DFT results

formula, symmetry, system, functional, result, observed
Hg7O6Cl2, "P-1, #2", -, r²SCAN+rVV10, density 9.57 g/cm3; decomposition energy ΔE_d (compound minus competing phases) 34 meV/atom; cohesive energy E_c 2.17 eV per atom, -
Ta2NbO6, "Immm, #71", -, r²SCAN+D4, density 7.72 g/cm3; decomposition energy ΔE_d (compound minus competing phases) 26 meV/atom, -
CrOF, "Pca21, #29", -, r²SCAN+U, density 4.64 g/cm3; decomposition energy ΔE_d (compound minus competing phases) 63 meV/atom, -
MoBr3, C2/m, -, rev-vdW-DF2, density 5.27 g/cm3; decomposition energy ΔE_d (compound minus competing phases) 30 meV/atom, MoBr3 (phase not stated): density = 4.89 g/cm³
Na5LiSb2, "Pmmn, #59", -, r²SCAN, density 2.77 g/cm3; decomposition energy ΔE_d (compound minus competing phases) 7 meV/atom; cohesive energy E_c 2.11 eV per atom, -
Cs2Li2TiTe4, "Ibam, #72", -, PBE, density 4.16 g/cm3; cohesive energy E_c 3.18 eV per atom, -
FeOsO4, "P21212, #18", -, r²SCAN+U, density 8.16 g/cm3, -
TlLaTe2, "P63/mmc, #194", -, r²SCAN, density 6.44 g/cm3; decomposition energy ΔE_d (compound minus competing phases) 11 meV/atom, -
Tc2FeBe3, "P63/mmc, #194", NSP calculation, r²SCAN, density 7.68 g/cm3; cohesive energy E_c 4.99 eV per atom; D(E_F) 0.316 per eV per atom, -
Mn2V2O7, "C2/m, #12", -, r²SCAN, density 2.19 g/cm3; decomposition energy ΔE_d (compound minus competing phases) 79 meV/atom; cohesive energy E_c 5.59 eV per atom, "Mn2V2O7 (thortveitite type, C2/m): density = 3.8 g/cm³ (X-ray)"
Ba4Ni3O9, "C2, #5", -, r²SCAN+U, density 6.32 g/cm3; decomposition energy ΔE_d (compound minus competing phases) 22 meV/atom, -
CaRh2O4, "Pnma, #62", -, r²SCAN, density 6.79 g/cm3; decomposition energy ΔE_d (compound minus competing phases) -45 meV/atom; cohesive energy E_c 5.14 eV per atom, -